Calculated properties

With PBE0@PBE, we obtain for rhombohedral molybdenum disulphide a calculated band gap of 1.89 eV.